We ran r²SCAN on Cl trapped at a vacancy of Ta in TaN (P-62m) (the lowest of the inequivalent Ta sites, Cl next to 1 Ta and 6 N) and found that its shortest chlorine-tantalum distance is 2.28 Å, its shortest chlorine-nitrogen distance is 2.42 Å and its distance from Cl to the nearest ideal Ta lattice site (vacant) is 0.80 Å.
We ran r²SCAN on Cl(i) in Ta2N (tantalum nitride) (P-31m, #162) (another low site, Cl next to 6 Ta and 8 N, 2.16 Å from the nearest ideal Ta site) and found that its shortest chlorine-tantalum distance is 2.44 Å and its shortest chlorine-nitrogen distance is 2.63 Å.